Computed values

crystal  symmetry  case  functional  remark  shortest I–I distance [angstrom]  d$_{min}$(I–Al) [angstrom]  shortest Al–Al distance [angstrom]
Al  Fm-3m  randomly placed I atoms on Al sites, 2.9 per 100 lattice sites  PBEsol  many defects may have changed form on relaxing; a cell changed shape, which a film might not allow  3.18  2.67  2.59